Simulation summary

At the r²SCAN+rVV10 level, a surface Ru atom (bonded to 2 H and 9 Ru, and to F of the adsorbate; level with the adsorbate-free surface's top heavy atom; one of 3 alike) beside reacted F2 (split into HF (with H from the slab, with no bond to the surface) and F (on Ru)) on H_fcc/Ru(0001) at θ_H = 1 (coverage 0.99 per nm²) (remark: other products may be lower) shows a Ru–H bond length of 1.90 Å, a shortest Ru–Ru bond length of 2.59 Å, a Ru-Ru bond length (max) of 2.74 Å and a substrate–adsorbate bond distance d(Ru–F) of 2.29 Å.
According to ωB97M-V/SMD//B3LYP-D4 with no outer waters, aqueous-phase [TiCl3(H2O)3]+ (octahedral, singlet) has a WBI of the Ti-Cl bond of 1.04, a lowest Ti–OH2 Wiberg bond index of 0.36 and a maximum Ti–OH₂ Wiberg bond index of 0.37.
At the LDA on PBEsol geometries level, a random distribution of O on the C sublattice of WC (space group P-6m2) (5.9 per 100 lattice sites, or 12% of the C sites) shows a g(EF), electronic density of states per atom at the Fermi level of 0.24 states/(eV atom).
At the PBEsol ΔSCF on r²SCAN+rVV10 geometries level, a Cl atom (in BCl2; bonded to B; one of 2 alike) of the adsorbed product of the step O-H* + BCl3 → O-BCl2* + HCl on amorphous SiO2 with 4.1 OH per nm² (coverage 0.69 per nm²) (remark: not checked against measurements; one small patch, and a learned potential made the glass; the surface is metastable, as it has a lower form; the product may have lower forms) shows a ΔBE(Cl 2p3/2) vs. Cl bonded to B in BCl3(g) of -0.78 eV.
At the HSE06-D3//r²SCAN+rVV10 level, adsorbed WF6 on the Si0.5Ge0.5(100)-2×1 surface with singly Cl-terminated dimers (one Cl per dimer atom) (coverage 0.82 per nm², intact) (remark: not checked against measurements; one random arrangement of the alloy) shows an adsorption energy, negative when adsorption is favourable of -0.28 eV.
At the r²SCAN-D4//ωB97X-D3(BJ) level, the gas-phase dissociation SiEtF2 → SiF2 + C2H5 (remark: not checked against measurements) shows a bond cleavage energy at 0 K of 1.74 eV.
According to LAK, interstitial H in a stack of amorphous SiO2 between Ru(0001) electrodes with 1.1 more O per nm² (1.1 Å from the electrode's outer plane at interface 1, 10.5×10¹³ per cm²) (remark: one site in one model; only its sign was checked against measurements) has a ΔΦe, positive for increasing effective work function of 0.36 eV.
At the DFT (r2SCAN) level, an O atom (neighbours Ga at 1.85 Å (which has 3 O), Ga at 1.86 Å (4 O), Zn at 2.08 Å (4 O); 2.98 Å from the defect) at an O vacancy (charge +1; the missing O was bonded to 2 Ga and 2 Zn; nearest metals Ga at 1.9 Å, Zn at 2.4 Å, Zn at 2.4 Å, Ga at 2.7 Å and Ga at 3.5 Å) in amorphous In-Ga-Zn oxide (In:Ga:Zn = 1:3:6) (remark: a learned potential made the glass; this form is never the stable one in HSE06) shows a s contribution to the local spin moment in the PAW sphere of 0.006 electrons and a p-electron spin moment of the atom within its PAW sphere of 0.059 electrons.
According to r²SCAN-D4//ωB97X-D3(BJ), the gas-phase dissociation SiCl2(thf) → SiCl2 + THF (thf: tetrahydrofuran) (remark: not checked against measurements) has a bond cleavage energy at 0 K of 0.82 eV.
According to LC-ωPBE-D3(BJ)/SMD//B3LYP-D4, the aqueous cleavage of the Si-O bond of Si(OH)2-O in the ring Si(OH)2O(SiH2O)4 (a cluster model of SiO2) by H3PO4 (3 further explicit waters, etchant at 1 mol/L, associative path) (remark: this method missed its lab check; the change with temperature is unreliable) has a log10 of the Eyring rate constant per bond (s⁻¹) at 80 °C and 1 M etchant of 1.7 and a log10 of the Eyring rate constant per bond (s⁻¹) at 160 °C and 1 M etchant of 1.7.
According to B2GP-PLYP-D3(BJ)//ωB97X-D3(BJ), the gas-phase ion-pair formation e⁻ + Rh(Me-amd)(CO)2 → Rh(Me-amd)(CO)⁻ + CO⁺ + e⁻ (Me-amd: N,N'-dimethylacetamidinato) (remark: not checked against measurements) has a 0 K thermochemical threshold energy of 15.12 eV.
At the CCSD(T)//ωB97X-D3(BJ) level, the gas-phase reaction SiCl(CH3)3 + HCOOH → Si(CH3)3(OCHO) + HCl shows an enthalpy of reaction at 298 K of 1.9 kJ/mol.
At the r²SCAN+rVV10//rev-vdW-DF2 level, SiH3OC(CH3)(CHC(CH3)(O)) adsorbed on Ru/Si-terminated CsCl-type RuSi(110) (remark: the same calculation in rev-vdW-DF2 missed its lab check; a lower, chelated state may have been missed) shows a surface binding energy of the adsorbate, Eb (negative if bound) of -2.38 eV and an energy of formation from CH4(g), H2O(g), SiH4(g) and H2(g) of 3.45 eV.
According to HSE06 on r²SCAN geometries, an O atom (bonded to 2 In and 1 Ga at 1.91 to 2.11 Å) in amorphous multicomponent oxide with In, Ga and Zn cations in a mole ratio of 3:2:1 (defect-free, quenched sample 1) (remark: such values missed their lab check; a learned potential made the glass) has a C_Q (e²qQ/h) of ¹⁷O of 6.32 MHz.
At the r²SCAN+rVV10 level, adsorbed TiCl4 on a fluorinated α-Al2O3 (0001) surface carrying 15.3 bridging F atoms per nm² (coverage 0.73 per nm², intact) (remark: not checked against measurements) shows an adsorption energy, negative when adsorption is favourable of -0.34 eV.
According to HSE06 ΔSCF on r²SCAN geometries, an O atom (neighbours Ga at 1.89 Å (which has 4 O), Zn at 1.89 Å (3 O), Zn at 2.08 Å (4 O), In at 2.28 Å (5 O); 2.64 Å from the defect) at an O vacancy holding one H (charge +1; as H on metal; the missing O was bonded to 2 In and 1 Zn; nearest metals In at 2.1 Å, In at 2.1 Å, Zn at 2.7 Å, Zn at 3.6 Å and Zn at 3.6 Å) in underdense amorphous InGaZnO4 of density 5.53 g/cm³ (remark: not checked against measurements; a learned potential made the glass; without the cell's charged background, about 0.2 eV higher per unit of positive charge) has an O 1s core-level binding energy shift relative to the O average in the defect-free film of 0.65 eV.
At the HSE06 on r²SCAN geometries level, an O atom (neighbours Zn at 1.95 Å (which has 4 O), Zn at 1.97 Å (4 O), In at 2.10 Å (6 O), In at 2.38 Å (6 O); 2.36 Å from the defect) at interstitial H (charge 0; as H on metal; nearest metals Zn at 1.7 Å, Zn at 1.8 Å, In at 3.0 Å, In at 3.1 Å and Zn at 3.2 Å) in amorphous In-Zn-O with In:Zn = 1:1 (remark: a learned potential made the glass; the structure isn't a minimum in HSE06; this form is never the stable one in HSE06) shows an isotropic hyperfine interaction constant of the ¹⁷O nucleus of -31.0 MHz, a ¹⁷O HFC tensor principal value of least magnitude of -6.8 MHz, an intermediate-magnitude ¹⁷O A-tensor principal component of -7.0 MHz and a largest-magnitude principal value of the ¹⁷O hyperfine tensor of -79.2 MHz.
At the HSE06 on r²SCAN geometries level, an O atom (bonded to 3 In and 1 Ga; 2.93 Å from the defect) at an O vacancy holding one H (charge +1; as H on metal; the missing O was bonded to 3 In and 1 Zn; nearest metals In at 2.0 Å, In at 2.2 Å, Zn at 2.3 Å, In at 2.4 Å and Zn at 3.2 Å) in amorphous In-Ga-Zn oxide (In:Ga:Zn = 4:1:1) (remark: such values missed their lab check; a learned potential made the glass) shows a C_Q (e²qQ/h) of ¹⁷O of -3.10 MHz.
At the DFT (r2SCAN) level, a P_{O} center in beta-Ga2O3 (space group C2/m) (charge +1, on the O site with 3 Ga at 1.84 to 1.94 Å) shows a Ga Bader charge averaged over 2 atoms located 3.0 Å from the center of the defect of 1.90 e, an O Bader charge averaged over 4 atoms located 3.2 Å from the center of the defect of -1.29 e, a Bader charge on a single Ga atom at 3.3 Å from the defect centre of 1.97 e, a Bader charge on a single O atom at 3.4 Å from the defect centre of -1.30 e, a Bader charge on a single O atom at 3.9 Å from the defect centre of -1.30 e and a Bader charge on a single O atom at 4.6 Å from the defect centre of -1.29 e.
According to ωB97M-V//ωB97X-D3(BJ), the gas-phase dissociation AsClBr⁺ → AsBr + Cl⁺ (remark: not checked against measurements) has a 0 K dissociation energy of 7.62 eV.
According to DFT-PBEsol, the band of the Si-H stretch of SiH2 bonded to C and Si (2 modes per cell) at the reacting site after the step SiH3CH3(g) → SiH2CH3* + H* (at the two atoms of one dimer (bare Si and bare Si)) on bare silicon (001) surface with a 2×1 reconstruction (2.4 nm² cell) (remark: the product may have lower forms) has an intensity-weighted mean harmonic frequency of 2116 cm⁻¹.
According to harmonic transition-state theory on optB88-vdW//rev-vdW-DF2, dissociation of adsorbed CN into C and N adatoms on the Si-terminated Mo3Si(110) surface (remark: the same calculation in rev-vdW-DF2 missed its lab check on barriers; the barrier may be too low, as DFT didn't follow the whole path) has a log10 k_fwd (s⁻¹) at 200 °C of 1.6, a log10 k_fwd (s⁻¹) at 300 °C of 3.5, a log10 k_fwd (s⁻¹) at 400 °C of 4.9 and a log10 of the reverse rate constant in s⁻¹ at 300 °C, per site at unit coverages of 6.6.
At the transition-state theory on r²SCAN+rVV10 level, one NO molecule in organosilicate glass (SiCOH) with CH2 as a quarter of its bridges (modelled as Si32C16O48H32) (at one cell's bottleneck, in a ring of 10 Si, 3 C and 7 O atoms, centred 1.62 Å from the nearest atom of the undisturbed glass, closest contact O to H 2.10 Å) (remark: not checked against measurements; the glass is a bond-switching model; the search can miss sites where the gas takes an electron or reacts; uncertain by an order of magnitude or more; a real film may be far more permeable) shows a decimal logarithm of the permeability P (mol m⁻¹ s⁻¹ Pa⁻¹) of that simulation cell in the dilute-gas limit at 25 °C of -25.9, a decimal logarithm of the permeability P (mol m⁻¹ s⁻¹ Pa⁻¹) of that simulation cell in the dilute-gas limit at 200 °C of -22.1 and a decimal logarithm of the permeability P (mol m⁻¹ s⁻¹ Pa⁻¹) of that simulation cell in the dilute-gas limit at 400 °C of -20.0.
At the DD-RSH-CAM level, B on Se's site in α-GeSe (space group Pnma) (remark: this charge state isn't settled) shows a nearest-neighbor B-Ge distance (charge state -3) of 2.07 Å and an off-center distance of the B dopant, charge state -3 of 0.30 Å.